Simulation summary

Rb2SiAs2 in Ibam, 300 K by r²SCAN+rVV10 → lattice thermal conductivity within one 100 nm grain (a) 0.75 W/(m K), lattice thermal conductivity within one 100 nm grain (b) 0.66 W/(m K), lattice thermal conductivity within one 100 nm grain (c) 2.1 W/(m K)
Ag2Cr2SnS6 in C2/m by HSE06 hybrid DFT → electronic permittivity 6.36, refractive index 2.52, birefringence 0.270, reflectance below the gap 0.187, electronic polarisability 37.6 Å³ per formula unit
Sr2YbTaO6 in P21/c, 300 K by r2SCAN meta-GGA → frequency below which heat is carried (50%) 56 cm-1, frequency below which heat is carried (90%) 157 cm-1
YAgTeSe in P21 by r²SCAN+rVV10 → rms displacement at 298 K (Ag, a) 0.180 Å, rms displacement at 298 K (Ag, b) 0.150 Å, rms displacement at 298 K (Ag, c) 0.149 Å, rms displacement at 298 K (Y, a) 0.103 Å, rms displacement at 298 K (Y, b) 0.103 Å, rms displacement at 298 K (Y, c) 0.105 Å
ordered Mg0.5Zn0.5Se in Cm, CB electrons by HSE06 + spin-orbit coupling → highest power factor over relaxation time (300 K) 1.7 ×10¹⁰ W/(m K² s), highest power factor over relaxation time (600 K) 4.7 ×10¹⁰ W/(m K² s), highest power factor over relaxation time (900 K) 8.3 ×10¹⁰ W/(m K² s)
Ti2VO6 in Pnnm by r²SCAN+U → net magnetic moment 0.00 μB/atom
Na6Ge2S7 in C2/c, free holes by r²SCAN + spin-orbit coupling (remark: The holes are so heavy that they may hop rather than move in bands, which the calculation assumes) → Seebeck coefficient at 900 K (doping 1e+18 per cm³) 818 μV/K, Seebeck coefficient at 900 K (doping 1e+19 per cm³) 620 μV/K, Seebeck coefficient at 900 K (doping 1e+20 per cm³) 422 μV/K, Seebeck coefficient at 900 K (doping 1e+21 per cm³) 225 μV/K
CdCl2-type nickelous chloride by r²SCAN+U+rVV10 → rms displacement along one axis at 298 K (Ni) 0.101 Å, rms displacement along one axis at 298 K (Cl) 0.105 Å